Formula  Symmetry  System  Method  Remark  Result
otherwise hydrogen-terminated Si(111) surface  -  band of the Si-H stretch of SiH bonded to three Si (one mode per cell) at the reacting site after the step GeH4(g) → GeH3* + H* (at two neighbouring top atoms (bare Si and bare Si)), 1.2 nm² cell  r2SCAN+rVV10  the product may have lower forms  harmonic wavenumber 2149 cm^-1; anharmonic frequency (Morse estimate) 2070 cm^-1; ν̃_harm with H replaced by ²H 1545 cm^-1
anatase TiO2  I41/amd, tetragonal  W at the Ti position complexed with a Ti vacancy (WTi–VTi), in the lowest form on its migration path  r2SCAN  not checked against measurements  lowest eigenvalue of the elastic dipole tensor in charge state -2, with the Fermi level at the VBM (positive for lattice expansion) -2.0 eV; middle of the three eigenvalues of the elastic dipole P, charge state q = -2, Fermi level pinned at the VBM, P > 0 for expansion 9.1 eV; largest elastic dipole eigenvalue at charge -2, Fermi energy at the valence-band maximum (positive if the lattice expands) 13.0 eV
polar Pca2₁ phase of ZrO2 with 6.25 cat.% Y and compensating vacancies on 1.56% of O sites  -  clamped to the polar phase's (001) plane at -2% biaxial strain, in its own lowest orientation, one quasi-random Zr30Y2O63 cell  HSE06 on r2SCAN+rVV10 geometries  not checked against measurements  film energy relative to the polar orthorhombic phase (Pca2_1) film -21.3 meV per formula unit
c-In2O3  -  Cu at the In position (CuIn), on the In site with 6 O neighbours at a mean 2.18 Å, net spin 3 μB at charge +1 and 2 μB at charge 0  HISS  the spin is unsure; such values missed their lab check  PL FWHM (0 K, electron capture, initial charge +1) 0.47 eV
t-ZrO2 (110) slab in vacuum (P42/nmc, 2 cation layers)  -  indexed on a 3.6 × 3.6 × 5.2 Å cell, with 2 H2O taken up on each face per 26 Å² cell  PBEsol on r2SCAN+rVV10 geometries  the same calculation in r2SCAN+rVV10 missed its lab check; the bare film was held to its symmetry  mean H2O uptake energy per molecule, relative to the adsorbate-free film (negative if downhill) -2.335 eV
clean Rh(111) surface  -  surface Rh atom (bonded to 9 Rh, and to Ti of the adsorbate; level with the adsorbate-free surface's top heavy atom) beside intact adsorbed TiCl4, coverage 1.01 per nm²  r2SCAN ΔSCF on r2SCAN+rVV10 geometries  its lab check passed, but had no case like this  Rh 3d5/2 core-level binding energy relative to EF (calibrated against one experimental peak) 307.42 eV; Rh 3d5/2 chemical shift referenced to the substrate's own Rh 3d5/2 line 0.20 eV; ΔBE_initial(Rh 3d5/2) vs. substrate peak -0.31 eV; relaxation contribution to the Rh 3d5/2 chemical shift with respect to the substrate peak 0.51 eV
amorphous Ga-Zn oxide (Ga:Zn = 5:1)  -  O atom (bonded to 3 Ga; 2.50 Å from the defect) at an O vacancy holding one H (charge -1; as H on metal; the missing O was bonded to 2 Ga and 1 Zn; nearest metals Ga at 1.2 Å, Ga at 1.8 Å, Zn at 2.5 Å, Ga at 3.3 Å and Ga at 3.3 Å)  LAK on r2SCAN geometries  such values missed their lab check; a learned potential made the glass; metals trap two of the electrons, and in HSE06 such forms are almost never as stable as charge +1  ¹⁷O NMR quadrupolar coupling parameter C_Q 4.98 MHz
c-BP  -  Mg at the B position (MgB), charge -1, no free-carrier scattering, 1e20 defects/cm³  PBEsol (partly with r2SCAN force constants) + T-matrix and Boltzmann transport  the same calculation in r2SCAN missed its lab check on dopants that give free carriers  mean inverse phonon lifetime at 1.5 THz from the defect mass difference alone 0.0073 ns⁻¹; mean inverse phonon lifetime at 2 THz from the defect mass difference alone 0.024 ns⁻¹; mean inverse phonon lifetime at 3 THz from the defect mass difference alone 0.14 ns⁻¹; mean inverse phonon lifetime at 4 THz from the defect mass difference alone 0.53 ns⁻¹; mean inverse phonon lifetime at 6 THz from the defect mass difference alone 6.2 ns⁻¹; mean inverse phonon lifetime at 8 THz from the defect mass difference alone 16 ns⁻¹
Al substituting for Cu at the asymmetric 37° grain boundary (-4 -3 5)/(-1 0 1) in θ-CuAl2  -  lowest arrangement found, 3.47 antisite atoms per nm²  r2SCAN + Landauer transport  this method missed its lab check on pure metals' clean boundaries  area-normalized resistance 0.572 fΩ m²; mean electron reflection probability for incidence from the (-4 -3 5) grain 35.7 %; mean electron reflection probability for incidence from the (-1 0 1) grain 36.0 %; G/A (Landauer) 0.6276 ×10¹⁵ S/m²
perovskite cell of 4 SrTiO3 units with 1 of its titanium atoms replaced by zirconium  -  (001) film clamped to the lattice of SrMoO3, space group P1, pseudocubic axes a ≤ b  r2SCAN+rVV10  not checked against measurements; for one orientation of the dopants; omits the quantum motion that keeps real SrTiO3 non-polar; includes local shifts around the defects  mean polar displacement Δ_Ti along a 0.063 Å; mean polar off-centring of titanium along the b axis 0.062 Å; average c-axis polar displacement of titanium atoms 0.081 Å
gas-phase reaction BH3(OMe2) → BH3 + Me2O  -  -  CCSD(T)//PBE0-D3(BJ)  -  bond dissociation enthalpy (BDE) at 298 K 80.6 kJ/mol
cerium-doped HfO2, antipolar orthorhombic phase (Pbca), dopant concentration 6.25% of cation sites  -  clamped to the polar phase's (111) plane at +3% biaxial strain, in its own lowest orientation, one quasi-random Hf30Ce2O64 cell  r2SCAN+rVV10  -  average Bader charge per Ce atom 2.42 e; average Bader charge per Hf atom 2.73 e; average Bader charge per O atom -1.36 e